compound, space group, system, method, remark, result
orthorhombic Ti5NbCo6 (001) surface, Immm, 11.7 Å thick film, GGA-PBEsol, -, D(E) averaged from about 0.2 eV below to about 0.2 eV above EF 1.227 states/eV per atom
orthorhombic Ti2WCuAl8, Amm2, "Ga-for-Al substitution (next to 8 Al, 1 Cu, 2 Ti and 1 W), 1 out of 24", SOGGA11, -, D(E) averaged from about 0.4 eV below to about 0.4 eV above EF 0.438 states/eV per atom
tetragonal Ca2Zn4Ga3Si, P-4m2, "Ag-for-Zn substitution (site 3 of 3), 1 out of 12", GGA-PBEsol, doubtful, D(E) averaged from about 0.4 eV below to about 0.4 eV above EF 0.307 states/eV per atom
InB4P5, Imm2, "Cd substituting for In, 1 in 5", GGA-PBEsol, doubtful: it relaxed to a cell whose proportions differ from the given one's by over 8%, D(E) averaged from about 0.4 eV below to about 0.4 eV above EF 0.092 states/eV per atom
orthorhombic La2Ir2Cu, Immm, -, GGA-PBEsol, -, formation energy per atom -0.51 eV per atom
triclinic HfZr2S5Te, P1, -, HSE06+D3, -, density ρ 4.797 g/cm³; ⟨dNN⟩ 2.575 Å; lattice parameter along the a axis 6.400 Å; b 6.400 Å; c-axis length 7.326 Å; mean Hf–neighbor distance (6 nearest neighbors) 2.591 Å
trigonal palladium ditelluride, P-3m1, "Nb-for-Pd substitution, 1 out of 9", GGA-PBEsol, -, D(E) averaged from about 0.4 eV below to about 0.4 eV above EF 0.489 states/eV per atom
tetragonal Ta8Sn (100) surface, I4/mmm, 19.6 Å thick film, r²SCAN+SOC, -, calculated band-gap energy 0.00 eV